formula & symmetry & system & method & result \\
\hline
Cd$_{2}$SSe & R3m & (0001)-plane biaxial strain: +1.5% & Stillinger-Weber (force field) & elastic strain energy 4.498 meV per atom; half-trace of the in-plane stress tensor (compression negative) 1.796 GPa \\
ZnMgGeO$_{4}$ & Imma & [100] axis strained by +2%, remaining dimensions unchanged & AM05 & calculated lowest direct band-gap energy E$_{dir}$ 1.920 eV \\
Sn$_{2}$CuAg$_{2}$Pd$_{3}$ & Pmm2 & - & LDA (VWN) & density of states within about 0.2 eV of the Fermi energy 0.388 states/eV per atom \\
Ti3Si3N8 & P-6 & - & HSE03 & calculated lowest direct band-gap energy E$_{dir}$ 3.151 eV \\